DFT results

GeO4Sn (Pc) by DFT (PBEsol) -> effective mass of electrons 0.46 m_e